Computed values

[RPBE on r²SCAN geometries] Ir-Al compound IrAl (Pm-3m, no. 221), vacancy-mediated migration of iron, substituting for Al, as a complex with a vacant Al site (remark: the same calculation in r2SCAN missed its lab check): activation energy of diffusion at a fixed vacancy concentration = 2.59 eV
[r²SCAN ΔSCF on r²SCAN+rVV10 geometries] clean W(110), C atom (bonded to 2 H, C and S) of intact adsorbed BuSH, adsorbed at an areal density of 0.88/nm² (remark: its lab check passed, but had no case like this; at best metastable, as a reacted form is lower): binding energy of the C 1s photoemission line (zero at the Fermi level, calibrated using one measured line) = 285.02 eV
[HSE06 ΔSCF on r²SCAN geometries] amorphous In-Ga oxide (In:Ga = 2:1), Ga atom (neighbours O at 1.95, 1.95, 1.97, 1.97 and 2.08 Å; H at 1.74 Å; nearest metal In at 2.78 Å; 1.74 Å from the defect) at an O vacancy holding one H (charge -1; as H on metal; the missing O was bonded to 2 In and 1 Ga; nearest metals Ga at 1.8 Å, In at 2.0 Å, In at 2.4 Å, In at 3.4 Å and In at 3.5 Å) (remark: not checked against measurements; a learned potential made the glass; it may ionize in a larger cell; metals trap two of the electrons, and in HSE06 such forms are almost never as stable as charge +1; includes a lasting rearrangement of the glass; without the cell's charged background, about 0.2 eV higher per unit of positive charge): Ga 2p XPS binding energy shift vs. the mean over Ga atoms in the defect-free film = -0.31 eV
[r²SCAN+rVV10] (2,4-dimethylpentadienyl)(ethylcyclopentadienyl)ruthenium adsorbed on bare Mo(110), coverage 0.89 per nm², intact (remark: this method missed its lab check; partly dissociated, with a bond stretched by over 18%): binding energy to the surface (negative if bound) = -4.15 eV
[transition-state theory on r²SCAN+rVV10] c(4×4)β reconstruction of clean GaAs(001), reaction In(CH3)3(g) → In(CH3)2* + CH3* (dissociative adsorption) at the two atoms of one dimer (bare As and bare As), the block's central dimer, A_cell = 1.28 nm² (remark: this method missed its lab check on barriers): log10 of the reaction rate per free site in s⁻¹ from the gas at 1 Torr and 400 °C = -4.5, log10 of the reaction rate per free site in s⁻¹ from the gas at 1 Torr and 550 °C = -3.7, log10 of the reaction rate per free site in s⁻¹ from the gas at 1 Torr and 700 °C = -3.1, log10[k(400 °C)/s⁻¹], starting from the adsorbed state = 3.4, log10[k(550 °C)/s⁻¹], starting from the adsorbed state = 4.9, log10[k(700 °C)/s⁻¹], starting from the adsorbed state = 6.0
[r2SCAN] amorphous In-Ga-Zn oxide (In:Ga:Zn = 2:3:1), O atom (bonded to 2 In and 2 Ga; to 1 In and 2 Ga without the defect; 3.02 Å from the defect) at an O vacancy (charge +2; the missing O was bonded to 1 In and 2 Ga; nearest metals Ga at 1.9 Å, Ga at 2.3 Å, In at 2.5 Å, In at 3.0 Å and Ga at 3.2 Å) (remark: not checked against measurements; a learned potential made the glass; without the cell's charged background, about 0.2 eV higher per unit of positive charge; with the core hole its sign may differ): initial-state O 1s core-level shift (CLS) from the mean O binding energy in the defect-free film = 0.74 eV, initial-state contribution to the O 1s binding energy shift, referenced to the same atom with no defect present = 0.37 eV
[harmonic transition-state theory on RPBE//rev-vdW-DF2] reaction AlH3(N(CH3)3)* → AlH3* + N(CH3)3* on Ir(111) precovered with 3.1 acac per nm², 1.61 nm² cell, acac: acetylacetonate (remark: the layer has a lower arrangement that the search missed; the barrier may be far too high, as the path may not begin at the reactant's lowest pose; the layer rearranges into a higher form than its reference, and a lower one may exist; the search may have missed a lower arrangement of the layer; any barrier to entering the layer is left out; only an estimate, as no saddle converged; may be too fast, as any rise to the separated fragments isn't counted): log10 of the probability of reaction per impinging gas molecule at 300 °C, provided the layer does not block it = 0.0
[HSE06] monoclinic HfO2 (P2_1/c, no. 14), nearest-neighbor S_{O}–H_{i} pair, ground-state structure at each charge state q (remark: not checked against measurements): (+/-) CTL above the VBM = 4.06 eV, shift per unit pressure of the (+1/-1) defect level measured from the valence band edge, ET − EV = 3 meV/GPa, pressure derivative of the (+1/-1) level depth below the conduction-band minimum = -3 meV/GPa
[HSE06] monoclinic ZrO2, nearest-neighbor Ge_{Zr}–Mg_{Zr} pair, charge state -1, total spin 1/2, approximate point group C1 (remark: this charge is never the stable one): integrated spin density summed over all Ge sites = -0.01 electrons, integrated spin density summed over all Mg sites = 0.00 electrons, integrated spin density summed over all O sites = 1.03 electrons, integrated spin density summed over all Zr sites = -0.03 electrons
[PBEsol on r²SCAN geometries] Ta2AlC (P63/mmc), K on Al's site (remark: not checked against measurements): solution energy of K relative to bulk K and bulk Al = 5.55 eV
[r²SCAN+rVV10] clean Si0.5Ge0.5(001) with the 2×1 reconstruction, gain peak (mostly the antisymmetric C-H stretch of CH3 bonded to Si) in the infrared difference spectrum (after less before, reacting groups only, field normal to the surface, 20 cm-1 line width) of the step SiH3CH3(g) → SiH2CH3* + H* (at the two atoms of one dimer (bare Si and bare Si)), A_cell = 2.5 nm² (remark: the product may have lower forms): harm. freq. = 3105 cm^-1
[harmonic transition-state theory on r²SCAN+rVV10//rev-vdW-DF2] the reaction Ni(dmap)2* → Ni(CH3N(CH3)CH2C(CH3)O)(dmap)* + H* on Al-terminated NiAl(100), dmap: 1-dimethylamino-2-propoxide (remark: the same calculation in rev-vdW-DF2 missed its lab check on barriers; the barrier may be too low, as DFT didn't follow the whole path): log10 of the reactive sticking coefficient at 300 °C = 0.0
[HSE06+D3(BJ)] S_O defect near the amorphous HfO2/1L MoS2 interface, layer: amorphous HfO2, distance from interface 2: 5.5 Å, bonded atoms: 3 Hf (remark: one site in one model; this method missed its lab check): isotropic HFCC (33S) of the atom with the largest spin population, charge state +1 = 41.0 MHz
[harmonic transition-state theory on RPBE//rev-vdW-DF2] reaction Cu(P(CH3)3)(Cp)* → Cu(Cp)* + P(CH3)3* on Al-terminated θ-CuAl2(001) precovered with 6.0 C2H5 per nm², lateral cell area: 1.83 nm² (remark: the surface itself rearranges; the layer rearranges into a higher form than its reference, and a lower one may exist; the search may have missed a lower arrangement of the layer; getting through the layer probably has a higher barrier; may be too fast, as any rise to the separated fragments isn't counted): log10 of the probability of reaction per impinging gas molecule at 300 °C, provided the layer does not block it = -38.1
[r²SCAN + T-matrix] wurtzite GaN, Mn_{Ga}, charge state 0, 4 unpaired spins (remark: not checked against measurements; leaves out scattering by the defect's spin or reorientation): lowest resonant phonon-scattering frequency, sharp or broad, from the scattering phase shifts = 3.7 THz
[r²SCAN+rVV10] wurtzite ZnO with Na on 16.7% of the cation sites and Y on 16.7% of the cation sites, stress-free, one quasi-random Zn32Na8Y8O48 cell: cell volume per cation = 25.58 Å³, c/a lattice parameter ratio = 1.518, mean u parameter = 0.4009
[PBEsol] hydroxylated α-Al2O3(0001), with 15.3 bridging OH per nm², band of the O-H stretch of hydrogen-bonded OH bonded to two Al (the higher in wavenumber of 2 such; one mode per cell) at the reacting site after the step O-SiMe3* + ZnEt2 → O-ZnEt* + SiMe3Et (earlier: SiMe3(NMe2) binds at O-H and loses NMe2 as HNMe2), 1.4 nm² cell (remark: not checked against measurements; another conformer than in r2SCAN+rVV10; the product may have lower forms): IIR per cell (E ⊥ surface) = 0.5 km/mol
[r²SCAN with semicore states] Ga2O3 in the amorphous phase, Ga atom (bonded to 4 O at 1.82 to 1.90 Å), no defects, quench #7 (remark: such values missed their lab check; a learned potential made the glass): ⁷¹Ga quadrupolar coupling constant C_Q = 22.3 MHz
[CCSD(T) with measured sublimation enthalpies and rev-vdW-DF2's formation energy of the solid] reaction 5 Ti(CH3)Cl3(g) + 54 SiH2I2(g) → Ti5Si3(s) + 36 SiHI3(g) + 15 SiH3Cl(g) + 11 H2(g) + 5 CH4(g): change in enthalpy on reaction, ΔH, at 298 K = -5.38 eV
[HSE06] MgO (magnesium oxide) (Fm-3m, no. 225), nearest-neighbor Ga_{Mg}–Ti_{Mg} pair, charge -1, spin 1, about C2v symmetry, nucleus: O with 5 Mg at 2.05 to 2.15 Å and 1 Ga at 2.18 Å, 4.56 Å from the atom with the most spin, mean of 2 alike: isotropic ¹⁷O HFCC = 6.13 MHz, anisotropic part b of the ¹⁷O hyperfine interaction (A∥ = a_iso + 2b) = 0.55 MHz, nuclear quadrupole coupling constant of ¹⁷O = -0.80 MHz, electric field gradient asymmetry parameter = 0.05, local spin population from Voronoi analysis = -0.009 electrons, atomic s spin population ρs (PAW sphere) = -0.001 electrons
[r2SCAN] amorphous Ga-Zn oxide (Ga:Zn = 1:5), Zn atom (bonded to 5 O; 2.36 Å from the defect) at an O vacancy holding two H (charge +2; as one H on metal and a hydroxyl; the missing O was bonded to 4 Zn; nearest metals Zn at 1.9 Å, Zn at 1.9 Å, Zn at 2.3 Å, Zn at 2.9 Å and Zn at 3.1 Å) (remark: such values missed their lab check; a learned potential made the glass): QCC C_Q for Zn-67 = -35.7 MHz, quadrupolar asymmetry parameter ηQ = 0.70
[HSE06] rutile SnO2, Cr_{Sn}, charge +2, spin 1, about C2v symmetry, nucleus: Sn with 6 O at 2.02 to 2.24 Å, 3.58 Å from the atom with the most spin, mean of 2 alike (remark: the isotropic part lacks core polarization): ¹¹⁹Sn isotropic hyperfine parameter = -27.1 MHz, axial component b of the tin-119 hyperfine tensor (A∥ = A_iso + 2b) = -0.85 MHz
[LAK on r²SCAN geometries] amorphous phase of In-Ga-Zn-O with 1:1:4 cation stoichiometry, H atom (neighbours Zn at 1.63 Å (which has 3 O), Ga at 1.74 Å (4 O); nearest O at 2.32 and 2.47 Å) at an O vacancy holding one H (charge -1; as H on metal; the missing O was bonded to 2 Ga and 2 Zn; nearest metals Zn at 1.3 Å, Ga at 1.9 Å, Ga at 2.4 Å, Zn at 2.5 Å and Zn at 2.9 Å) (remark: such values missed their lab check, which had only other elements; a learned potential made the glass; metals trap two of the electrons, and in HSE06 such forms are almost never as stable as charge +1): ²H C_Q = 0.065 MHz, quadrupolar asymmetry parameter ηQ = 0.33
[PBE0-D3(BJ)/SMD//B3LYP-D4 with no outer waters] aqueous conversion of [Cr(C2H3O2)2(H2O)4]⁺ (octahedral, quartet, ligand bound by 2 carboxyl O) to [Cr(C2H3O2)2(H2O)3]⁺ (octahedral, quartet, ligand bound by 3 carboxyl O), balanced by liquid water; ligand, in any protonation state: acetate (remark: not checked against measurements): standard Gibbs energy change at 25 °C = 15.5 kJ/mol
[r²SCAN on r²SCAN+rVV10 geometries] free-standing rutile (P42/mnm) TiO2(110) slab with 6 cation layers, p(2×1), clean surfaces, 1 substitutional Ba at Ti sites with 1 O vacancy per 38 Å² cell, dopants in the middle of the film (remark: not checked against measurements): solution energy (taking up rock-salt BaO and giving off rutile TiO2) = 0.996 eV per Ba, doping-induced change in vacuum-level offset (absolute value) = 0.66 eV
[HSE06] O on N's site with added H near the interface of Al2O3 on GaN(0001), 0.9 Å inside GaN from interface 1, Al2O3/GaN on the (0001) Ga face (remark: one site in one model; not checked against measurements): passivation reaction energy Er (products minus reactants) using H2 molecules as the reference, with the Fermi level halfway between the GaN band edges = -0.01 eV
[HISS] near-interfacial V_O defect with one N atom added, a-SiO2 on a-InGaZnO4, 6.3 angstroms inside the InGaZnO4 (amorphous) from interface 2 (remark: one site in one model; a metastable level in HSE06; the glass itself may hold the carrier; the same calculation in HSE06 missed its lab check): defect level (+1/0) above EV of a-InGaZnO4 = 2.81 eV, defect level (0/-1) above EV of a-InGaZnO4 = 2.73 eV
[rev-vdW-DF2] antimony replacing one titanium atom 4.6 Å below the C54 TiSi2(131) surface terminated by silicon and titanium, a < b < c setting (remark: this method missed its lab check on pure metals): ΔE for host + SbH3(g) → host with Sb in place of one Ti + 3/2 H2(g) + Ti(s) = 3.07 eV
[r²SCAN-D4/SMD//B3LYP-D4] the aqueous cleavage of the Ge-H bond of GeH(SiH3)2-H (a cluster model of SiGe) by F⁻ with NH4⁺, 3 further explicit waters, etchant at 1 mol/L, its parts already together, direct path with no adduct (remark: this method missed its lab check; the change with temperature is unreliable; ωB97M-V's barriers for Ge and SiGe are far above those from measured etch rates): decadic logarithm of the Eyring–Polanyi rate per bond in s⁻¹ at 80 °C with the pre-formed etchant complex at 1 mol dm⁻³ = -8.0
[r²SCAN molecular dynamics] initially clean Cu(111) surface with Cl at a coverage of 9.1 × 10¹⁴ cm⁻², recoil ejection of CuCl from the surface, single trajectory, E_recoil = 5.297 eV, whole-group kick of CuCl (shared ligands counted) outward along the normal, 9 Cu-Cu + 2 Cu-Cl + 2 Cl-Cu anchoring bonds, Cu depth 1.60 Å below the highest atom, 0.66 nm² cell at 0 K: sum of the sphere-projected local magnetic moments on the CuCl at 16.43 fs = 0.00 μB, sum of the sphere-projected local magnetic moments on the CuCl at 33.85 fs = 0.00 μB, sum of the sphere-projected local magnetic moments on the CuCl at 54.49 fs = 0.00 μB, sum of the sphere-projected local magnetic moments on the CuCl at 76.49 fs = 0.00 μB, sum of the sphere-projected local magnetic moments on the CuCl at 97.16 fs = 0.00 μB, sum of the sphere-projected local magnetic moments on the CuCl at 120.81 fs = 0.00 μB
[HSE06 on r²SCAN geometries] amorphous phase of In-Ga-Zn-O with 1:3:6 cation stoichiometry, Ga atom (bonded to 4 O; 3.22 Å from the defect) at interstitial H (charge +1; as a hydroxyl; nearest metals Zn at 2.3 Å, Zn at 2.4 Å, Zn at 2.5 Å, Ga at 2.8 Å and Zn at 2.8 Å) (remark: such values missed their lab check; a learned potential made the glass): ⁷¹Ga quadrupolar coupling constant C_Q = 15.2 MHz
[rev-vdW-DF2] the reaction Ru(cymene)(tmm)* → Ru(cyclo[C(CH(CH3)2)CHCHC(CH2)CHCH])(tmm)* + H* on Ru(0001) precovered with 7.5 NH per nm², 1.59 nm² cell, cymene: p-cymene, tmm: trimethylenemethane (remark: this method missed its lab check on clean surfaces' barriers; the layer has a lower arrangement that the search missed): transition-state energy relative to the adsorbed reactant = 0.74 eV